Simulation summary

| crystal | case | method | remark | alloy formation energy referenced to the corresponding In4Ga2TeSe5 and Al4Ga2TeSe5 sheets [meV atom⁻¹] |
|---|---|---|---|---|
| AlIn7Ga4Te2Se10 | 2D form | PBE+D4 | doubtful: it includes the strain energy of another functional's geometry | -0.107 |